{"compound": "Ni3InSnSe2 (nickel indium tin selenide)", "space_group": "R-3m, no. 166", "method": "r²SCAN", "reflectance (λ = 450 nm) [%]": 46, "reflectance (λ = 550 nm) [%]": 46, "reflectance (λ = 633 nm) [%]": 49, "reflectance (λ = 650 nm) [%]": 50}